Computed values

wurtzite Zn0.67Mg0.33O containing 8.33 at.% strontium relative to total cations, σ = 0, single SQS configuration, Zn28Mg16Sr4O48
functional: PBEsol
remark: the same calculation in r2SCAN+rVV10 missed its lab check
optical permittivity perpendicular to c: 4.04
optical permittivity along c: 4.11

bare copper(111), H2 adsorbed, slab cell with a surface area of 0.88 nm²
functional: transition-state theory on r2SCAN+rVV10
log10 of the prefactor of molecular desorption in s⁻¹ (250 °C): 11.4
log10 of the rate constant of molecular desorption in s⁻¹ (150 °C): 11.9
log10 of the rate constant of molecular desorption in s⁻¹ (250 °C): 11.8
log10 of the rate constant of molecular desorption in s⁻¹ (350 °C): 11.7
log10 of the rate constant of molecular desorption in s⁻¹ (450 °C): 11.7

hydroxylated α-cristobalite SiO2(101) (single silanols, 4.9 OH/nm²), N atom (in C6H17N3Sn; bonded to 2 C and Sn; accepting an H bond from O; one of 3 alike) of the adsorbed product of the step O-Sn(NMe2)3* + H → O-Sn(NMe2)2(NMeCH2)* + H2 (earlier: Sn(NMe2)4 binds at O-H and loses NMe2 as HNMe2), at a coverage of 0.61/nm²
functional: r2SCAN ΔSCF on r2SCAN+rVV10 geometries
remark: not checked against measurements; the product may have lower forms
initial-state part of the N 1s shift (relative to N bonded to 2 C and Sn in gaseous Sn(NMe2)4): 1.69 eV

tetragonal Ta2Si [I4/mcm, No. 140], tantalum self-interstitial (Ta_i)
functional: PBEsol
remark: not checked against measurements; its lowest form is Ta on Si's site plus Si interstitial
effective formation energy (stoichiometric crystal at 300 °C): 7.12 eV
binding energy (positive if they attract) (Ta on Si's site and Si interstitial): 1.32 eV

monoclinic HfO2, vacancy-nitrogen pair (V_O–N_O), charge 0, spin 1/2, on the O site with 4 Hf at a mean 2.20 Å and the O site with 3 Hf at a mean 2.08 Å, about C1 symmetry, nucleus: Hf with 7 O at 2.05 to 2.25 Å, 3.37 Å from the atom with the most spin
functional: HSE06
net spin on the atom (in its Voronoi cell): 0.005 electrons
net d spin on the atom (in its PAW sphere): 0.005 electrons

amorphous In-Ga-Zn-O (In:Ga:Zn = 4:1:1), O atom (bonded to 4 In; 2.72 Å from the defect) at an O vacancy holding one H (charge -1; as H on metal; the missing O was bonded to 3 In and 1 Zn; nearest metals Zn at 1.6 Å, In at 2.1 Å, In at 2.2 Å, In at 3.6 Å and In at 3.7 Å)
functional: r2SCAN
remark: not checked against measurements; a learned potential made the glass; it may ionize in a larger cell; metals trap two of the electrons, and in HSE06 such forms are almost never as stable as charge +1; includes a lasting rearrangement of the glass; without the cell's charged background, about 0.2 eV higher per unit of positive charge; with the core hole its sign may differ
initial-state O 1s binding-energy shift (relative to its element's mean in the defect-free film): -0.26 eV
initial-state O 1s binding-energy shift (relative to the same atom without the defect): 0.07 eV

Si vacancy on Si-terminated fluorite CoSi2(311), most stable termination, unreconstructed
functional: r2SCAN
remark: not checked against measurements; the vibrations may not be converged with the k-points; this ideal face wouldn't be stable in equilibrium
Vineyard attempt frequency (along [0-11]): 0.54 THz

Si0.5Ge0.5(100)-(2×1), with one Cl on each dimer atom, etch step (*Ge)(*Si)SiCl2 + HCl(g) → (*Si)SiCl3 + *GeH (HCl breaking the Si-Ge back bond; once the site has reacted with 1 HCl), 1.22 nm² cell
functional: HSE06-D3(BJ)//r2SCAN+rVV10
remark: r2SCAN+rVV10 missed its lab check on barriers; includes the strain of a crowded layer; one random arrangement of the alloy; other bonds change too
reverse barrier: 0.77 eV

gaseous ZnH(OEt), name: ethoxohydridozinc
functional: B2GP-PLYP-D3(BJ)//ωB97X-D3(BJ)
remark: not checked against measurements
vertical ionization energy: 9.63 eV
adiabatic ionization energy: 9.25 eV

the reactant complex of the gas-phase ligand exchange TaF5 + Al(C2H5)3 → Ta(C2H5)F4 + Al(C2H5)2F, singlet
functional: PBE0-D3(BJ)//ωB97X-D3(BJ)
remark: not checked against measurements
enthalpy at 298 K relative to the separated reactants: -44.6 kJ/mol

reaction HMe-amd* → Me-amd* + H* on Ni(111), HMe-amd: N,N'-dimethylacetamidine, Me-amd: N,N'-dimethylacetamidinate
functional: harmonic transition-state theory on optB88-vdW//rev-vdW-DF2
remark: the same calculation in rev-vdW-DF2 missed its lab check on barriers
log10 of the forward rate constant in s⁻¹ (200 °C): 9.9
log10 of the forward rate constant in s⁻¹ (300 °C): 10.7
log10 of the forward rate constant in s⁻¹ (400 °C): 11.3
log10 of the backward rate constant in s⁻¹ (300 °C, per site at unit coverages): 5.9
log10 of the reaction probability per collision from the gas (300 °C): 0.0

Sc-substituted polar orthorhombic Hf0.5Zr0.5O2 with Sc on 6.25% of cation sites and 1.56% of the O sites vacant to compensate it, (111) film, -3% biaxial strain, one Hf15Zr15Sc2O63 SQS
functional: r2SCAN+rVV10
remark: not checked against measurements
mean static permittivity (at fixed strain): 21.8
static permittivity normal to the film (at fixed strain): 22.8
mean optical permittivity: 4.87
static permittivity along the long axis a (at fixed strain): 18.6
static permittivity along b (at fixed strain): 22.0
static permittivity along the polar axis c (at fixed strain): 24.9

MgO, fluorine interstitial defect (F_i)
functional: r2SCAN
remark: the guest may have taken a host atom's site; this charge state isn't settled
Bader charge of the F atom (defect charge +2): -0.95 e

isolated rhodium adatom on the clean (0001) face of alpha-phase Al2O3, adsorbed without reacting with the surface
functional: rev-vdW-DF2
remark: the same calculation in r2SCAN+rVV10 missed its lab check
binding energy against the free atom (positive if bound): 2.30 eV

wurtzite GaN [P63mc], Si on Ga's site next to a vacancy of Ga, charge -1, spin 1/2, about C1 symmetry, nucleus: Ga with 4 N at 1.92 to 1.96 Å, 1.92 Å from the atom with the most spin, the higher in isotropic coupling's size of 2 such
functional: HSE06
quadrupole coupling eQVzz/h of ⁶⁹Ga: 12.9 MHz
field-gradient asymmetry η: 0.16
net spin on the atom (in its Voronoi cell): -0.004 electrons
net s spin on the atom (in its PAW sphere): -0.006 electrons
net p spin on the atom (in its PAW sphere): -0.011 electrons
net d spin on the atom (in its PAW sphere): 0.009 electrons

bare (110)-oriented rutile SnO2 surface, etch step Cl2(g) → Cl (on 1 O) + Cl (on 1 Sn) (Cl2 breaking its Cl-Cl bond), 1.29 nm² slab model
functional: transition-state theory on RPBE//r2SCAN+rVV10
remark: not checked against measurements; sensitive to the slab's thickness
log10 of the rate of crossing the barrier in s⁻¹ (from the gas at 1 Torr, per free site, 600 °C): 0.1

formation of the ZnH⁻ product ion from gas-phase ZnH(NiPr2)⁻ by NiPr2 loss
functional: ωB97M-V//ωB97X-D3(BJ)
remark: not checked against measurements; the ion is at best metastable
dissociation energy at 0 K: 1.89 eV

cubic Ni3Al [Pm-3m, No. 221], diffusion of interstitial chlorine
functional: r2SCAN+rVV10 + harmonic transition-state theory on rescaled r2SCAN geometries and vibrations
remark: not checked against measurements; run without spin, though r2SCAN would give the crystal moments; the small cell strains the interstitial, raising its energy; the small cell strains the saddle, raising its energy; most of the impurity would be trapped at vacancies, so a measured diffusivity would be lower
log10 of the diffusivity in m²/s (100 °C): -22.9
log10 of the diffusivity in m²/s (400 °C): -15.7
log10 of the diffusivity in m²/s (800 °C): -12.4
activation energy of diffusion (Arrhenius slope at 400 °C): 1.19 eV
log10 of the diffusion prefactor D0 in m²/s (400 °C): -6.8

clean (110) surface of molybdenum, C atom (bonded to 2 H and 2 C; one of 2 alike) of intact adsorbed 3-hexyne, at a coverage of 0.89/nm²
functional: RPBE ΔSCF on r2SCAN+rVV10 geometries
remark: not checked against measurements
core-level C 1s binding-energy shift (relative to C bonded to 2 H and 2 C in gaseous hexyne, after adding the adsorbate-free surface's work function): -1.87 eV

gaseous AlH(OMe)2, name: hydridodimethoxoaluminium
functional: binary-encounter-Bethe (BEB) theory on Hartree-Fock orbitals with an ωB97M-V threshold
remark: not checked against measurements
total electron-impact ionization cross section at 12 eV: 0.149 Å²
total electron-impact ionization cross section at 15 eV: 1.12 Å²
total electron-impact ionization cross section at 20 eV: 3.36 Å²
total electron-impact ionization cross section at 30 eV: 7.11 Å²
total electron-impact ionization cross section at 50 eV: 10.4 Å²
total electron-impact ionization cross section at 70 eV: 11.3 Å²

A15 Mo3Al [Pm-3n]
functional: r2SCAN
remark: not checked against measurements
ballistic conductance per area (across the (001) plane): 0.563 ×10¹⁵ S/m²
ballistic conductance per area (across the (110) plane): 0.494 ×10¹⁵ S/m²
ballistic conductance per area (across the (111) plane): 0.504 ×10¹⁵ S/m²
ballistic conductance per area (mean over all planes): 0.521 ×10¹⁵ S/m²

free pair of neutral neon and tantalum atoms, lowest electronic state found, head-on collision, vs. center-of-mass energy
functional: scalar-relativistic Hartree-Fock
remark: not checked against measurements
distance of closest approach (at 1000 eV): 0.510 Å
distance of closest approach (at 3000 eV): 0.3489 Å

amorphous Si3N4 with 4.3 NH2 and 4.3 NH per nm², Mo(CO)6 adsorbed on a full inhibitor layer of butyltrihydroxysilane (bound by Si(nBu)(OH)3 + NH2* → SiC4H11O3* + NH3; 3.4 per nm²), 1.16 nm² cell
functional: HSE06-D3(BJ)//r2SCAN+rVV10
remark: not checked against measurements; one patch of a glass that a learned potential made; the slab has a lower form
molecular adsorption energy (negative if bound): -0.53 eV

Si-for-Ru substitution at the Σ5 (210)[001] symmetric tilt grain boundary in RuAl of CsCl type, 1 solute atom per 1.19 nm²
functional: PBEsol
remark: not checked against measurements
segregation energy from a substitutional site in bulk RuAl (negative if bound) (most stable site): -2.34 eV